First-principles data

Formula & Symmetry & System & Method & Cell volume per atom [Å3/atom] \\
\hline
tetragonal N$_{3}$Ta$_{4}$ & I4/mmm & - & HISS & 12 \\
tetragonal Gd$_{3}$HfO & P-4m2 & - & DFT-PBEsol & 22 \\
monoclinic CdO$_{5}$SiSn & C2/c & at 8 GPa & optB88-vdW & 12 \\
cubic Al$_{2}$Co & Fm-3m & - & r2SCAN+rVV10 & 15 \\
HgCdZn6Se8 & P-42m & - & DFT-PBEsol & 24 \\
rhombohedral Cl$_{6}$InLi$_{2}$Na & R3 & - & MS0 & 22 \\
YRhBC & P4/nmm & - & SOGGA11 & 13 \\
tetragonal ZnZr$_{2}$ & I4/mmm & - & TPSS & 20 \\